crystal	space group	functional	result
monoclinic Zn2Cd3Se3STe	Cm	GGA-PBEsol	shear modulus (VRH average) 19.49 GPa; E_Hill 52.23 GPa; maximum zone-centre vibrational frequency of the computational cell 299.1 cm-1; mixing enthalpy with respect to Imm2 Cd3Zn2Se4Te and Imm2 Cd3Zn2S4Te -0.112 meV atom⁻¹; ν (Hill average) 0.340; longitudinal wave velocity of the polycrystalline aggregate 3.812 km s⁻¹
orthorhombic AgPd3ZrHf	Imm2	SevenNet-0 (machine-learned potential)	shear modulus (VRH average) 24.95 GPa; E_Hill 70.81 GPa; maximum zone-centre vibrational frequency of the computational cell 175.5 cm-1; mixing enthalpy with respect to P4mm Hf2Pd3Ag and P4mm Zr2Pd3Ag -0.919 meV atom⁻¹; ν (Hill average) 0.419; longitudinal wave velocity of the polycrystalline aggregate 4.066 km s⁻¹
monoclinic Tl2LaAcS4	P2/m	MACE-MPA-0 (machine-learned potential)	shear modulus (VRH average) 18.86 GPa; E_Hill 48.37 GPa; maximum zone-centre vibrational frequency of the computational cell 242.3 cm-1; ν (Hill average) 0.283; longitudinal wave velocity of the polycrystalline aggregate 3.202 km s⁻¹; isotropic aggregate VS 1.763 km s⁻¹
trigonal Cu8Pt3Ni	P-3m1	PET-OMat-S (machine-learned potential)	shear modulus (VRH average) 65.10 GPa; E_Hill 173.1 GPa; c11 285.0 GPa; c12 117.3 GPa; c13 109.8 GPa; c33 277.9 GPa
rhombohedral Al2Ga4InAs7	R3m	PET-OMat-S (machine-learned potential)	shear modulus (VRH average) 35.74 GPa; E_Hill 89.25 GPa; c11 112.2 GPa; c12 34.91 GPa; c13 28.71 GPa; c33 123.3 GPa
tetragonal GaInLi2Se4	I-42m	GGA-PBEsol	shear modulus (VRH average) 15.42 GPa; E_Hill 40.78 GPa; c11 55.28 GPa; c12 39.67 GPa; c13 28.13 GPa
cubic AlIrRuHf	F-43m	PET-OMat-S (machine-learned potential)	shear modulus (VRH average) 109.3 GPa; E_Hill 279.1 GPa; c11 368.6 GPa; c12 128.6 GPa; c44 102.7 GPa; ν (Hill average) 0.277
tetragonal AuNb7	P4/mmm	PET-OMAD-S (machine-learned potential)	shear modulus (VRH average) 41.15 GPa; E_Hill 113.7 GPa; c11 224.1 GPa; c12 122.4 GPa; c13 130.9 GPa; c33 220.0 GPa
triclinic GaAgMgSe2S	P1	PET-OMat-S (machine-learned potential)	shear modulus (VRH average) 17.12 GPa; E_Hill 46.05 GPa; maximum zone-centre vibrational frequency of the computational cell 357.4 cm-1; mixing enthalpy with respect to Cm MgAgGaSe3 and Cm MgAgGaS3 -4.385 meV atom⁻¹; ν (Hill average) 0.345; longitudinal wave velocity of the polycrystalline aggregate 4.077 km s⁻¹
hexagonal InKSi	P-6m2	GGA-PBEsol	shear modulus (VRH average) 18.84 GPa; E_Hill 46.43 GPa; c11 95.86 GPa; c12 32.04 GPa; c13 3.50 GPa; c33 34.36 GPa
KAuTe2	P4/mbm	GGA-PBEsol	shear modulus (VRH average) 9.28 GPa; E_Hill 24.02 GPa; c11 22.33 GPa; c12 12.35 GPa; c13 12.54 GPa
trigonal CrTaSiC3	P3m1	PET-OMat-S (machine-learned potential)	shear modulus (VRH average) 74.62 GPa; E_Hill 193.6 GPa; c11 342.1 GPa; c12 123.1 GPa; c13 81.13 GPa; c33 220.9 GPa